DFT results

r2SCAN predicts that the (10-14) surface of BaCu4As2 in R-3m (ending in Cu over Cu and As) has a surface energy of 0.66 J/m².
HSE06 gives F on O's site next to La on Hf's site in HfO2 in Pca21 a transition level above valence band (+1/0) of 0.60 eV, a transition level below conduction band (+1/0) of 5.48 eV, a transition level above valence band (0/-2) of 5.53 eV and a transition level below conduction band (0/-2) of 0.56 eV.
r2SCAN with HSE06 band edges predicts that oxygen-site nitrogen (N<sub>O</sub>) in Li<sub>6</sub>Ho(BO<sub>3</sub>)<sub>3</sub> in P2<sub>1</sub>/c (at (0.35, 0.69, 0.16) on a 4e lattice site) has a unpaired electrons (charge +1) of 0.00, a unpaired electrons (charge 0) of 1 and a unpaired electrons (charge -1) of 0.00.
r2SCAN with HSE06 band edges predicts that P on Dy's site in Dy2O3 in Ia-3 (site 24d at 0.28 0 0.25, in the growth that favours it most) (remark: further charges may be stable) has a formation energy with Fermi level in mid gap of 1.64 eV.
r2SCAN gives the (110) surface plane of Cu<sub>2</sub>ZnSiTe<sub>2</sub>S<sub>2</sub> in C2 (terminated by half a layer of Zn over S, from the bulk band edges) an ionization potential of 5.38 eV.
r2SCAN gives the (11-1) surface plane of SrSiS<sub>3</sub> in C2/m (terminated by S over S and SiS) a surface energy of 0.23 J/m².
r2SCAN+rVV10 gives the (001) surface plane of LaSeCl in Pnma (terminated by Cl over La) an outer atoms move out from slab middle (Cl) of 0.14 Å.
r2SCAN+rVV10 predicts that the (100) surface of Au3F8 in P21/c (ending in F over F, F and Au) has a moment within spheres of topmost atoms (Au) of 0.02 μB.
Experimentally, SrBi2Ta2O9 (Cmc21) has an electron affinity of 3.4 eV (film, XPS). HSE06 gives the (101) surface plane of SrBi<sub>2</sub>Ta<sub>2</sub>O<sub>9</sub> in I4/mmm (terminated by half a layer of O over Sr, from the bulk band edges) an electron affinity of 2.03 eV.
HSE06 gives the oxygen self-interstitial (O<sub>i</sub>) in AgBi<sub>3</sub>O<sub>2</sub>(PO<sub>4</sub>)<sub>2</sub> in P1 (remark: further charges may be stable) a transition level above valence band (0/-1) of 1.32 eV, a transition level below conduction band (0/-1) of 2.40 eV, a transition level above valence band (-1/-2) of 1.49 eV and a transition level below conduction band (-1/-2) of 2.23 eV.
r2SCAN gives BaSb2O6 in P-31m a nearest neighbours (Sb–O) of 2.00 Å and a nearest neighbours (Ba–O) of 2.72 Å.
r2SCAN+rVV10 with HSE06 band edges predicts that sulfur-site fluorine (F<sub>S</sub>) in ordered Mg<sub>0.2</sub>Cd<sub>0.8</sub>S in R3m (Wyckoff 3a (0, 0, 0.35), at the chemical potential limit that most favors the defect) has a formation energy with Fermi level at valence band top (charge +1) of 0.15 eV, a formation energy with Fermi level at valence band top (charge 0) of 2.38 eV and a formation energy with Fermi level at valence band top (charge -1) of 4.38 eV.
r2SCAN with HSE06 band edges predicts that a selenium monovacancy (V<sub>Se</sub>) in Al<sub>2</sub>Se<sub>3</sub> in Cc (Wyckoff 4a (0.36, 0.41, 0.12), at the chemical potential limit that most favors the defect) (remark: further charges may be stable) has a formation energy with Fermi level at valence band top (charge +2) of -0.18 eV, a formation energy with Fermi level at valence band top (charge +1) of 1.28 eV and a formation energy with Fermi level at valence band top (charge 0) of 1.47 eV.
r2SCAN with HSE06 band edges gives titanium-site molybdenum (Mo<sub>Ti</sub>) in ordered PbZr<sub>0.5</sub>Ti<sub>0.5</sub>O<sub>3</sub> in R3m a unpaired electrons (charge +2) of 0.00, a unpaired electrons (charge +1) of 1, a unpaired electrons (charge 0) of 2 and a unpaired electrons (charge -1) of 3.
r2SCAN+rVV10 with HSE06 band edges predicts that H vacancy in P2N6H10S in P21/c (site 4e at 0.47 0.23 0.7, in equilibrium with the phases into which the crystal would decompose) (remark: further charges may be stable) has a formation energy with Fermi level in mid gap of 0.98 eV.
r2SCAN with HSE06 band edges gives F on O's site in Bi7Ta3O18 in P1 (site 1a at 0.32 0.47 0.93) a transition level above valence band (+1/0) of 3.10 eV and a transition level below conduction band (+1/0) of 0.56 eV.